Calculated properties

| compound | space group | method | result |
|---|---|---|---|
| Ba2CoBr6 | P21/c | hybrid DFT (HSE06) | sizes of the largest moments within atomic spheres (Co) 2.68 μB |
| orthorhombic plumbous bromide | - | r²SCAN+rVV10 | elastic constant (C44) 13.2 GPa; elastic constant (C55) 3.3 GPa; elastic constant (C66) 23.6 GPa |
| Ca2RhGa2 | C2/m | DFT (r2SCAN) | reflectance (450 nm) 51 %; reflectance (550 nm) 57 %; reflectance (633 nm) 57 %; reflectance (650 nm) 57 % |
| PuNiIr | Imma | DFT (r2SCAN) | net magnetic moment 1.63 μB/atom |
| Y2Cu2Ga | Immm | DFT (r2SCAN) | nearest neighbours (Cu–Cu) 2.52 Å; nearest neighbours (Cu–Ga) 2.55 Å; nearest neighbours (Y–Cu) 2.96 Å |
| ordered LaSb0.75As0.25 | Cmmm | r²SCAN+rVV10 | absorption of a small sphere in water (400 to 700 nm) 11 μm²/μm³; absorption of a small sphere in water (700 to 1350 nm) 4.9 μm²/μm³ |
| C2H8B2F6LiNO | Cmcm | r²SCAN+rVV10 | mean electron effective mass 1.10 m_e |
| SrCa3(CO3)4 | R32 | GW (G0W0@r²SCAN) | calculated band gap 8.28 eV |